## Na₃Sc₃CrTe₈ in R-3m
r²SCAN+rVV10 results
average QTAIM atomic volume of Na: 10.0 Å^3
average QTAIM atomic volume of Sc: 11.6 Å^3
average QTAIM atomic volume of Cr: 12.7 Å^3
average QTAIM atomic volume of Te: 44.8 Å^3

## ZrAu₉ in C2/m
r2SCAN results
average QTAIM atomic volume of Zr: 12.7 Å^3
average QTAIM atomic volume of Au: 18.4 Å^3

## In₂AsSe in P4/mmm
r2SCAN results
average QTAIM atomic volume of In: 19.8 Å^3
average QTAIM atomic volume of As: 27.7 Å^3
average QTAIM atomic volume of Se: 27.6 Å^3

## Ba₄MnGa₂S₆F₄ in Cmce
r2SCAN results
average QTAIM atomic volume of Ba: 24.7 Å^3
average QTAIM atomic volume of Mn: 12.0 Å^3
average QTAIM atomic volume of Ga: 12.0 Å^3
average QTAIM atomic volume of S: 29.3 Å^3
average QTAIM atomic volume of F: 15.0 Å^3

## Ba₃U₂VO₉ in P-3m1
r²SCAN+U results
average QTAIM atomic volume of Ba: 23.5 Å^3
average QTAIM atomic volume of U: 14.8 Å^3
average QTAIM atomic volume of V: 9.5 Å^3
average QTAIM atomic volume of O: 14.0 Å^3

## NbBe₃ in R-3m
r2SCAN results
average QTAIM atomic volume of Nb: 16.0 Å^3
average QTAIM atomic volume of Be: 8.7 Å^3

## Nb₂Co₃Ga₂ in R3m
r2SCAN results
average QTAIM atomic volume of Nb: 14.0 Å^3
average QTAIM atomic volume of Co: 13.6 Å^3
average QTAIM atomic volume of Ga: 14.5 Å^3

## Mg₂Al₅ in C2/c
r2SCAN results
average QTAIM atomic volume of Mg: 6.3 Å^3
average QTAIM atomic volume of Al: 22.1 Å^3